We ran HSE06 on a pair made of a N vacancy defect and a Hf substitutional on Al in 2H-aluminum nitride (lowest formation energy configuration for each q) (remark: not checked against measurements) and found that its relaxation volume (charge +1, Fermi level at the valence band top) is 5.4 Å³, its relaxation volume (charge +1, Fermi level at the conduction band bottom) is 12.4 Å³, its slope of the formation energy with tensile biaxial strain in the (001) plane (charge +1, Fermi level at the valence band top) is -85 meV/%, its slope of the formation energy with tensile strain under uniaxial stress along [100] (charge +1, Fermi level at the valence band top, minimum over orientations) is -72 meV/% and its slope of the formation energy with tensile strain under uniaxial stress along [100] (charge +1, Fermi level at the valence band top, maximum over orientations) is -9 meV/%.

When C on Al's site next to Si on Al's site in alpha-Al2O3 in R-3c (in its lowest form at each charge) is calculated with HSE06 (remark: not checked against measurements), the relaxation volume (charge 0) is -3.2 Å³, the slope of the formation energy with tensile biaxial strain in the (001) plane (charge 0) is 170 meV/% and the slope of the formation energy with tensile strain under uniaxial stress along [100] (charge 0) is 60 meV/%.

When a pair made of a C vacancy defect and a vanadium substitutional on Si in 4H-silicon carbide (lowest formation energy configuration for each q) is calculated with HSE06 (remark: the spin is unsure; not checked against measurements), the relaxation volume (charge 0) is -0.8 Å³, the slope of the formation energy with tensile biaxial strain in the (001) plane (charge 0) is -79 meV/%, the slope of the formation energy with tensile strain under uniaxial stress along [100] (charge 0, minimum over orientations) is -65 meV/% and the slope of the formation energy with tensile strain under uniaxial stress along [100] (charge 0, maximum over orientations) is 37 meV/%.